According to r2SCAN+rVV10, Tl2PtI5 (Fmmm) has a mean atomic volume of 39.2 Å³/atom.